Calculated properties

rhombohedral CrF6Zn [R-3, rhombohedral]; r2SCAN+U; atomic volume 12 Å³/atom
monoclinic ordered AgGaSe0.5S1.5 [C2, monoclinic]; full matrix elements in PBEsol, on HSE06's bands; mobility of electrons from a full-matrix-element calculation 600 cm²/Vs; hole mobility calculated with full matrix elements 55 cm²/Vs
tetragonal AgAlTe2 [I-42d, tetragonal]; AMSET without the carriers' screening of phonons (r2SCAN's bands fitted to HSE06's, with spin-orbit coupling); thermoelectric power from AMSET for 10¹⁹ electrons/cm³ at 600 K -157 μV K⁻¹; intrinsic electron–polar-phonon scattering rate at 600 K 41.4 per ps; polar optical phonon (POP) fraction of intrinsic electron scattering at 600 K 91 %; electrical conductivity σ calculated with AMSET for 10¹⁹ cm⁻³ electron doping at 600 K 234 S/cm
orthorhombic Mn5Ti4V3 [Amm2, orthorhombic]; r2SCAN; net magnetic moment μ 0.3 μ_B/atom
double perovskite Ba2MnWO6 [Fm-3m]; r2SCAN+U, quasi-harmonic to first order; average linear thermal expansion coefficient at 300 K (r2SCAN+U) 10.1 ×10⁻⁶ K⁻¹; linear expansion coefficient α averaged over 300–1000 K using r2SCAN with a Hubbard U correction 11.1 ×10⁻⁶ K⁻¹; r2SCAN+U Grüneisen parameter γ at 300 K 1.64; thermal pressure coefficient (∂P/∂T)_V at 300 K (r2SCAN+U) 4.00 MPa/K
Mn2TiO4 [P4322]; Boltzmann equation in r2SCAN+U (remark: without scattering by spins); κ_lat anisotropy ratio (max/min) at 300 K from BTE calculations using r2SCAN with a Hubbard U correction 1.05; κ_lat along the lowest-conductivity axis (T = 300 K, BTE, r²SCAN+U) 6.91 W/m·K; average lattice thermal conductivity at 300 K from the Boltzmann transport equation with r2SCAN+U 7.03 W/m·K; mean phonon thermal conductivity κph at 300 K and 50 nm grain size calculated using r2SCAN with a Hubbard U correction 3.1 W/m·K
tetragonal Ca2F8LaNa [I4/mmm, tetragonal], (213)-oriented surface; r2SCAN; specific surface energy 0.6 J m-2
rhombohedral Co4Mn3Si [R-3m, rhombohedral]; r2SCAN; formation energy per atom -0.3 eV/atom
monoclinic HfO8W2 [C2/c, monoclinic]; HSE06; calculated Eg (direct) 4.86 eV
hexagonal CuGe3Y2 [P6/mmm, hexagonal], (21-31)-oriented surface; r2SCAN+rVV10; specific surface energy 1.2 J m-2
monoclinic P2Sr [P21/c, monoclinic]; Boltzmann equation in r2SCAN; coherence fraction κC/(κP + κC) at 300 K from r2SCAN BTE calculations 11.09 %; lattice thermal conductivity anisotropy ratio κ_max/κ_min at 300 K (BTE, r2SCAN) 1.29; smallest eigenvalue of the κL tensor at 300 K (r2SCAN-BTE) 1.26 W/m·K; ⟨Γ/ω⟩ (phonon BTE, r2SCAN, 300 K) 2.83 %; directionally averaged lattice thermal conductivity κL at 300 K from the r2SCAN phonon BTE 1.43 W/m·K
orthorhombic PtZr [Cmcm, orthorhombic]; r2SCAN; degree of current spin polarization (negative when minority-spin dominated) 0.00 %; smallest principal plasma frequency 3.35 eV; plasma frequency maximized over polarization directions 4.66 eV; ρλ figure of merit 18.2 10⁻¹⁶ Ω m²; resistivity–mean free path product along the most favorable axis 13.0 10⁻¹⁶ Ω m²; resistivity × electron MFP, worst axis 23.3 10⁻¹⁶ Ω m²